{"formula": "Mg5SeS4", "sg": "C2/m", "xc": "HSE06+D3", "cell volume per atom [Å^3/atom]": 17}